Calculated properties

Ba6Hf5TiO18 (Amm2)
functional: r2SCAN
modulus of elasticity in shear: 105 GPa
modulus of elasticity: 259 GPa

Mn3Ni5 (Cmmm)
functional: r2SCAN, from the Fermi surface
average plasma frequency: 3.62 eV

ZnAl2SiN4 (Pmn21)
functional: DD-r2SCANH with spin-orbit coupling
DD-r²SCANH E_g(min. direct) − E_g(fundamental): 0.14 eV

Mg3BeGa5 (P-62m), (11-21) slab
functional: r2SCAN
surface formation energy: 0.7 J/m^2